First-principles data

Task: estimate the HSE06 ΔSCF on r²SCAN+rVV10 geometries result for a surface As atom (bonded to H and 3 Ga; 0.4 Å below the adsorbate-free surface's top heavy atom) beside reacted HBr (split into Br (on Ga) and H (on As)) on clean GaAs(110) surface (surface coverage 0.74 nm⁻²) (remark: its lab check passed, but had no case like this; other products may be lower).
Answer: As 3d5/2 binding energy shift relative to the substrate peak 0.82 eV

Task: estimate the r²SCAN ΔSCF on r²SCAN+rVV10 geometries result for an As atom (bonded to 3 H, and to Ru of the surface) of intact adsorbed AsH3 on uncovered (0001) face of ruthenium (surface coverage 0.99 nm⁻²) (remark: not checked against measurements; at best metastable, as a reacted form is lower).
Answer: As 3d5/2 BE shift from As with 3 bonded H neighbors in AsH3 vapor (WF of the adsorbate-free surface added) -1.43 eV, initial-state (IS) shift of the As 3d5/2 core-electron binding energy from that of As attached to 3 H in gaseous AsH3, corrected by adding the adsorbate-free surface's work function 1.83 eV and core-hole screening part of ΔE_B(As 3d5/2) relative to As coordinated by 3 H in AsH3(g), with the adsorbate-free work function Φ added -3.26 eV